Calculated properties

At the r²SCAN+rVV10 level, an isolated slab with 6 metal-atom layers built from bulk antipolar Pbca ZrO2 in the (010) orientation (indexed on a 10.1 × 5.3 × 5.1 Å cell, at -1.5% biaxial strain, bare) (remark: not checked against measurements) shows a CN_eff (cation layer 1 from the surface, two-face average) of 5.1, a CN_eff (cation layer 2 from the surface, two-face average) of 6.8 and a CN_eff (cation layer 3 from the surface, two-face average) of 6.8.
According to r²SCAN+rVV10, an unsupported (011) nanosheet comprising 8 cationic layers of orthorhombic Pca21-HfO2 (polar axis c, with 1 HCl taken up on each face per 37 Å² cell) (remark: not checked against measurements; it may have no barrier to the lower form; only metastable) has an effective coordination number (ECoN) of cation layer 1 from the positive polar face of 5.8, an effective coordination number (ECoN) of cation layer 2 from the positive polar face of 6.9, an effective coordination number (ECoN) of cation layer 3 from the positive polar face of 6.4, an effective coordination number (ECoN) of cation layer 4 from the positive polar face of 6.5, an effective coordination number (ECoN) of cation layer 5 from the positive polar face of 6.4 and an effective coordination number (ECoN) of cation layer 6 from the positive polar face of 6.6.
According to r²SCAN+rVV10, a free-standing (001) film of 6 cation layers cut from monoclinic (P21/c) Hf0.5Zr0.5O2 (Hf and Zr in alternate planes, with 2 × (O added as a peroxide) on each face per 27 Å² cell) (remark: not checked against measurements) has an effective coordination number (ECN) in cation layer 1, counting from the face with higher E_vac of 6.6, an effective coordination number (ECN) in cation layer 2, counting from the face with higher E_vac of 6.5, an effective coordination number (ECN) in cation layer 3, counting from the face with higher E_vac of 6.6, an effective coordination number (ECN) in cation layer 4, counting from the face with higher E_vac of 6.6, an effective coordination number (ECN) in cation layer 5, counting from the face with higher E_vac of 6.5 and an effective coordination number (ECN) in cation layer 6, counting from the face with higher E_vac of 6.7.